Simulation summary

formula, system, method, remark, result
clean Pt(111) surface, "reaction RuCp2 → C10H9Ru* + H* (by C-H scission; RuCp2 = bis(cyclopentadienyl)ruthenium), cell footprint 1.07 nm², gas pressure set to 10 Pa", transition-state theory on rev-vdW-DF2//r2SCAN+rVV10, this method missed its lab check on sticking probabilities; a higher saddle may lie on the way; crowded by its periodic images; its electronic state is in doubt; the adsorbed molecule has a nearly broken bond; with estimated vibrations, "activation energy for reaction out of the adsorbed state from the Arrhenius equation at 250 °C 0.85 eV; log10 of the first-order rate constant for reaction of the adsorbed species, in s⁻¹, at 250 °C 5.5"
gas-phase reaction CHF3 → CHF2 + F, -, a collision-limit estimate on PBE0-D3(BJ), not checked against measurements, upper bound on log10(k∞/s⁻¹) at 200 °C -38.6; upper bound on log10(k∞/s⁻¹) at 300 °C -28.7; upper bound on log10(k∞/s⁻¹) at 400 °C -21.8
Cu(111): H2O2* → 2 OH*, -, harmonic transition-state theory on optB88-vdW//rev-vdW-DF2, the same calculation in rev-vdW-DF2 missed its lab check on barriers, decadic logarithm of the forward rate coefficient in s⁻¹ at 200 °C 11.9; decadic logarithm of the forward rate coefficient in s⁻¹ at 300 °C 12.0; decadic logarithm of the forward rate coefficient in s⁻¹ at 400 °C 12.1; base-10 logarithm of the per-site reverse rate constant in s⁻¹ at 300 °C and unit coverages -15.1; log10 of the reaction probability per incident gas molecule at 300 °C -0.2
amorphous In-Ga-Zn oxide (In:Ga:Zn = 3:1:2), "O atom (bonded to 2 In and 2 Ga at 1.86 to 2.34 Å), defect-free, quenched sample 5", r2SCAN, such values missed their lab check; a learned potential made the glass, nuclear quadrupole coupling constant C_Q of ¹⁷O 3.45 MHz; quadrupolar asymmetry 0.54